When AgGeS₇Y₃ [P6₃, #173] is calculated with DFT (r2SCAN), the 3p orbital population per S atom (occupied states) is 4.7 and the centre of gravity of the occupied S 3p states with respect to the top of the valence band is -2.46 eV.
When Ba5In4Bi5 [P4nc] is calculated with r2SCAN+rVV10, the 5p orbital population per Ba atom (occupied states) is 6.0, the centre of gravity of the occupied Ba 5p states with respect to the Fermi energy is -13.65 eV, the 5s orbital population per In atom (occupied states) is 1.3, the centre of gravity of the occupied In 5s states with respect to the Fermi energy is -5.21 eV, the 5p orbital population per In atom (occupied states) is 2.2 and the 6s orbital population per Bi atom (occupied states) is 1.8.